Computed values

| compound | space group | case | functional | remark | result |
|---|---|---|---|---|---|
| HfO$_2$:Sr,Nb (3.12 and 6.25 cat%, respectively) in the monoclinic P21/c phase | - | zero external stress, random alloy modelled by one Hf$_{29}$Nb$_2$SrO$_{64}$ SQS | DFT (LDA) | - | ε$_r$^S (static, mean) 18.5; lowest principal static dielectric constant at constant strain 14.8; median principal value of the static relative permittivity tensor, constant strain 19.4; largest principal static dielectric constant at fixed strain 21.4 |
| α-quartz SiO2 | P3221 | Hf on Si's site next to Sn on Si's site, charge -1, spin 1/2, about C1 symmetry, nucleus: Sn with 4 O at 1.99 to 2.06 Å, part of the defect and with the most spin | PBEsol on HSE06 geometries | a lower, rearranged state exists | N↑ − N↓ in the atom's Voronoi cell 0.420 electrons |
| interstitially incorporated Ti in amorphous La$_2$O$_3$ | - | midgap Fermi level | PBEsol on r2SCAN geometries | not checked against measurements; a learned potential made the glass; this method may prefer other sites | lowest-energy charge state 4 e |
| rhombohedral LaAlO$_3$ | - | copper interstitial | r2SCAN with HSE06 band edges | a lower state may be missing | zero-phonon line for electron capture in charge state +2 2.98 eV; Franck–Condon relaxation energy on electron trapping by the +2 charge state 1.15 eV; mean phonon energy of the q → q − 1 electron-capture transition with q = +2 75 meV; classical activation energy for non-radiative electron capture by a centre of charge +2 0.73 eV; emission FWHM at 300 K for electron capture in charge state +2 0.73 eV |
| 4H-SiC | - | molybdenum substituting for silicon, 4H polytype, charge +1, spin 1/2, on the quasi-cubic site of Si, about Cs symmetry, nucleus: Mo with 4 C at 1.97 to 2.01 Å, part of the defect and with the most spin | PBEsol on HSE06 geometries | not checked against measurements; a mean over unlike nuclei or directions | ⁹⁵Mo nuclear quadrupole coupling constant -4.63 MHz |
| chlorinated rutile TiO2(110), with 2.6 terminal Cl and 2.6 bridging Cl per nm² | - | etch step *TiCl + HF(g) → *TiCl-F + H (on 1 O) (HF splitting its H-F bond), 1.15 nm² cell | r2SCAN+rVV10 | includes the strain of a crowded layer; sensitive to the slab's thickness; the saddle covers only a later part of the step; the saddle may be that of another motion | zero-point energy contribution to the activation energy from the adsorbed state 0.01 eV; ZPE correction to E$_{TS}$ (referenced to separated reactants) 0.07 eV |
| Ta$_5$N$_6$ | P6$_3$/mcm, hexagonal | C bound to the N vacancy, C coordinated by 5 Ta and 1 N | RPBE on rescaled r2SCAN geometries | not checked against measurements; the real crystal is probably full of vacancies, unlike this ideal one | interstitial C–vacancy binding energy without zero-point correction (positive = attractive) 5.07 eV; energy released when the vacancy captures an interstitial C atom (positive if exothermic, with r²SCAN zero-point correction) 5.08 eV |
| hydroxylated β-Ga2O3(010), with 5.8 terminal OH and 5.8 bridging OH per nm² | - | Cl atom (in Cl5Si2; bonded to Si; one of 4 alike) of the adsorbed product of the step O-H* + Si2Cl6 → O-Si(SiCl3)Cl2* + HCl (SiCl3 = trichlorosilyl), coverage 0.73 per nm² | r2SCAN ΔSCF on r2SCAN+rVV10 geometries | its lab check passed, but had no case like this; the product may have lower forms | E$_B$(Cl 2p3/2) (adsorbate-free surface E$_{vac}$ = 0, calibrated to one experimental line) 204.99 eV |
| Al$_2$SbAs | P$\bar{4}$m2, tetragonal | chlorine substituting for arsenic, alloy with ordered site occupancies | r2SCAN+rVV10 | - | nearest-neighbour distance d$_{NN}$ of Cl (neighbour: Al), charge +2 2.41 Å; Cl displacement from the ideal lattice site, charge state +2 0.40 Å; nearest-neighbour distance d$_{NN}$ of Cl (neighbour: Al), charge 0 2.36 Å; Cl displacement from the ideal lattice site, charge state 0 1.11 Å |
| aqueous Al-O scission with H$_2$O$_2$ as the etching species (no O-O cleavage, AlF$_2$(H$_2$O)-OAl(OH)$_2$(H$_2$O) cluster for Al$_2$O$_3$) | - | with 3 extra explicit water molecules and 1 M etchant, route where the new group first attaches to the metal | LC-ωPBE-D3(BJ)/SMD//B3LYP-D4 | this method missed its lab check; the metal has fewer neighbors than in many solids, so may react far more easily than its film; the metal may hold too few waters; ωB97M-V's barriers on metals are below measured ones; forms with a further bridge, which can be much lower, were left out | Gibbs free energy barrier at 25 °C (largest rise from the reactants or any preceding minimum) 62.5 kJ mol⁻¹; log10 k (Eyring, per bond, k in s⁻¹, 25 °C, 1 M etchant) 1.8 |
| pristine (10$\bar{1}$0)-oriented slab of wurtzite-phase ZnO | - | Al atom (in C2H6Al; bonded to 2 C, and to 2 O of the surface) of the adsorbed product of the step AlMe3 → AlMe2* + Me*, adsorbate coverage of 0.75 per nm² | r2SCAN+rVV10 | the product may have lower forms | shortest Al–C bond length 1.95 Å; largest bond length d(Al–C) 2.07 Å; shortest adsorbate–surface Al–O distance 1.83 Å; maximum Al–O bond distance to the substrate 1.84 Å; height relative to the topmost heavy atom of the surface before adsorption 1.2 Å |
| gaseous P(NEt2)2 | - | name: bis(diethylamido)phosphorus | ωB97M-V//ωB97X-D3(BJ) | not checked against measurements | adiabatic electron affinity E$_{ea}$ 0.60 eV |
| amorphous mixed oxide of indium, gallium and zinc in the atomic proportions 10:1:1 | - | O atom (bonded to 4 In; 3.70 Å from the defect) at interstitial H (charge -1; as a hydroxyl; nearest metals In at 2.7 Å, In at 2.8 Å, Zn at 2.9 Å, In at 3.2 Å and In at 3.3 Å) | HSE06 on r2SCAN geometries | such values missed their lab check; a learned potential made the glass; it may ionize in a larger cell; metals trap two of the electrons, and in HSE06 such forms are almost never as stable as charge +1 | C_Q(¹⁷O) 2.29 MHz |
| a single Pt adatom at an A step (with a square microfacet) of Ru(0001) | - | - | DFT-PBEsol | the same calculation in r2SCAN+rVV10 missed its lab check on barriers | E$_a$ for hopping on the upper terrace 0.321 eV; activation energy for adatom hopping along the foot of the step 0.831 eV; activation energy for hopping down over the step edge, starting at the upper edge 0.694 eV; Schwoebel barrier for hopping over the step edge (descent saddle less terrace saddle) 0.254 eV; step-descent barrier by exchange, from the upper step edge 0.792 eV; additional step-edge barrier for exchange descent, taken as descent saddle energy minus terrace saddle energy 0.352 eV |
| diamond cubic Si | Fd-3m | Pt on Si's site next to Sb on Si's site, net spin 1 μB at charge 0 and 0 μB at charge -1 | DD-r2SCAN | the spin is unsure | mass-weighted atomic displacement between the relaxed 0 and -1 charge states 4.90 amu^½ Å; max. atomic displacement, 0/-1 0.29 Å |
| gas-phase dissociation PtF(acac)⁻ → PtF + acac⁻ | - | acac: acetylacetonato | ωB97M-V//ωB97X-D3(BJ) | not checked against measurements | dissociation energy D_0 2.78 eV |